Computed values

According to rev-vdW-DF2, a WSSe/WSSe bilayer in AbA AbA stacking whose lower layer has its S side up and upper layer its S side down, sequence Se-W-S then S-W-Se from the bottom (at +2% biaxial strain, sites lettered from the bottom, anions in capitals) (remark: not checked against measurements; sensitive to the choice of valence shells) has an E − E(AbA BcB) of 80.42 meV per unit cell and an interlayer gap Δz between the interfacial atomic planes of 3.630 Å.
At the DFT-r2SCAN level, Si3Ge (P-4m2) with Te on 3.12% of the Ge sites (3.8×10²⁰ cm⁻³) (ordered alloy, periodic array of neutral dopants, at the undoped r2SCAN lattice, no spin-orbit coupling) (remark: not checked against measurements) shows a Γ→Z conduction valley energy at fraction 0.33 relative to the conduction band edge (undoped host) of 0.189 eV and a doped-minus-undoped energy of the conduction valley at 0.33 of the way from Γ to Z relative to the conduction band edge of 0.142 eV.